Calculated properties

compound  space group  system  theory  remark  result
zinc-blende gallium arsenide  F-43m  Ba_Ga, defect charge -1, Ba relaxes away from the ideal site  DFT (PBEsol)  its small supercell probably lowers the symmetry; from a small supercell, whose images affect the defect strongly; rough, as an atom is too loosely held to be harmonic  on-site force constant of Ba along the softest direction 3.7 eV/Å²; on-site force constant of Ba along the intermediate principal axis 3.9 eV/Å²; on-site spring constant k_max of barium in the direction of greatest stiffness 10.5 eV/Å²
3C-SiC  F-43m  Ba on Si's site, charge +2, 4 unpaired electrons  hybrid DFT (HSE06)  -  isotropic on-site force constant of Ba 13.6 eV/Å²
corundum (aluminum oxide)  -  Ba_Al, defect charge -1, Ba relaxes away from the ideal site  DFT (PBEsol)  -  on-site force constant of Ba along the softest direction 14.2 eV/Å²; on-site force constant of Ba along the intermediate principal axis 31.4 eV/Å²; on-site spring constant k_max of barium in the direction of greatest stiffness 31.4 eV/Å²